{"compound": "ZrTiS₄", "space_group": "P2/m", "system": "2D slab, 1L", "method": "HSE06+D3", "EA [eV]": 5.45}